DFT results

r2SCAN+rVV10 run on clean TiN(100) surface, reaction MoO2Cl2 → MoO2Cl2* (between the inhibitors) at a full inhibitor layer of butylsilane (bound by SiH3(nBu) → SiC4H11* + ½ H2; 5.6 per nm²), in-plane cell area 1.78 nm² (remark: not checked against measurements; the reference layer relaxed to a lower form) finished: reaction energy with the products still adsorbed, referenced to the separated reactants = -4.13 eV